DFT results

PET-OMAD-S (machine-learned potential) run on tetragonal MgLa2N2 (magnesium lanthanum nitride) (space group I4/mmm) finished: shear modulus (Hill average) = 26.15 GPa, Young's modulus (Hill average) = 70.89 GPa, elastic constant C11 = 130.4 GPa, elastic constant C12 = 83.66 GPa, elastic constant C13 = 48.30 GPa, elastic constant C33 = 121.8 GPa